formula & space group & system & functional & remark & average outward breathing displacement of the defect's nearest neighbours [Å] & max. displacement of host atoms [Å] \\
\hline
monoclinic strontium silver chromium selenide SrAgCrSe₃ & P2₁/m, #11 & Se_{Ag}×, 24-atom host supercell & r²SCAN & - & 0.059 & 0.643 \\
tetragonal rhodium nickel sulfide Rh₅NiS₈ & I-4m2, #119 & Ni_{S}× (next to 1 Ni and 3 Rh), 28-atom host supercell & r²SCAN & - & 0.088 & 0.344 \\
cubic Zr-Ir compound ZrIr₇ & Fm-3m, #225 & Va_{Ir}× (next to 12 Ir), 32-atom host supercell & r²SCAN & - & 0.013 & 0.013 \\
orthorhombic zirconium tantalum molybdenum sulfide ZrTa₂MoS₈ & Pmm2, #25 & Va_{S}× (next to 2 Mo and 1 Ta), 24-atom host supercell & r²SCAN+rVV10 & - & 0.114 & 0.459 \\
monoclinic ordered Hg₀.₆Zn₀.₄Se₀.₄Te₀.₆ & Cm, #8 & Hg_{Zn}× (next to 2 Se and 2 Te), 30-atom host supercell & r²SCAN & - & 0.171 & 0.182 \\
orthorhombic ordered Mg₀.₅Hg₀.₅S & Pmc2₁, #26 & Va_{Mg}×, 32-atom host supercell & r²SCAN & - & -0.075 & 0.122 \\
triclinic As₂OS₂ & P1, #1 & Va_{O}× (site 2 of 2), 30-atom host supercell & r²SCAN+D3(BJ) & - & -0.243 & 0.595 \\
trigonal ordered InP₀.₅As₀.₃₇₅Sb₀.₁₂₅ & P3m1, #156 & Va_{In}× (site 1 of 8), 48-atom host supercell & r²SCAN & - & -0.198 & 0.457 \\
trigonal Pb₂GeBr₆ & P-31m, #162 & Pb_{Br}×, 27-atom host supercell & r²SCAN+rVV10 & - & -0.158 & 0.398 \\
MgIn2VO6 & R3 & neutral O vacancy (4-fold site), 40-atom cell & r²SCAN & - & -0.072 & 0.624 \\
Mg3Cd3Zn2S8 & P-4 & neutral Zn vacancy (site 1 of 2), 32-atom cell & r²SCAN & doubtful: the cell, or its vacuum, may be too small for this result & 0.202 & 0.206 \\
monoclinic ordered PtS₀.₂₅Se₁.₅Te₀.₂₅ & Cm, #8 & Va_{Se}× (site 4 of 6), 24-atom host supercell & r²SCAN+rVV10 & - & 0.035 & 0.075 \\
monoclinic ordered In₀.₆₂₅Al₀.₃₇₅As & Pm, #6 & Va_{In}× (site 2 of 5), 32-atom host supercell & r²SCAN & - & -0.183 & 0.405 \\
monoclinic iridium indium oxide IrInO₄ & P2₁/c, #14 & In_{Ir}×, 24-atom host supercell & r²SCAN & - & 0.150 & 0.181 \\
tetragonal Cr-Ga-Al compound CrGaAl₂ & I4/mmm, #139 & Al_{Ga}×, 32-atom host supercell & r²SCAN & - & -0.002 & 0.013 \\
monoclinic ordered Mg₀.₅Cd₀.₅S₀.₅Se₀.₅ & Cm, #8 & Se_{S}× (next to 2 Cd and 2 Mg), 36-atom host supercell & HSE & - & 0.088 & 0.110 \\